Computed values

At the r2SCAN+D4 level, the (100) surface of Ba4SbBiO (I4mm) (5.2 Å film) shows an E_vac − E_CBM of 1.34 eV. At the HISS level, a (112̄0)-oriented ordered CdS₀.₆Te₀.₄ surface (R3m) (film thickness 8.6 Å) shows a calculated energy gap of 2.50 eV. Experimentally, CdS0.6Te0.4 (alloy) has an optical gap of 1.54 eV (film, direct allowed transition, Tauc plot). At the DFT-PBEsol level, neutral interstitial Pd in Pd₅Bi₂ (P1̄) (calculated in a cell of 28 atoms) shows an electronic density of states near the Fermi level (within about 0.4 eV) of 0.514 states/eV per atom. At the DFT-PBEsol level, TaMoN₂ (P6̄m2) shows a B0 of 365 GPa. According to DFT-r2SCAN, a (100)-oriented MgNiP surface (P4/nmm) (film thickness 7.5 Å) has a mean NN distance of 2.357 Å, a z_max − z_min of the slab's atomic positions of 5.841 Å and a smallest interatomic separation of 2.188 Å. At the r2SCAN-L level, Ti₂Co₃Ir (R3̄m) shows a calculated energy gap of 0.00 eV. According to DFT-PBEsol, a (100)-oriented Y₄Ga₂O surface (I4/mmm) (film thickness 9.0 Å) (remark: doubtful: the cells may differ in a second way, such as a distortion that only some of them made, so their differences needn't come from the stated change) has a workfunction of 2.86 eV. At the DFT-r2SCAN level, Ru substituting for Fe in FeAl2 (P4/mmm) (1 in 8) (remark: doubtful) shows a substitutional energy of -1.00 eV.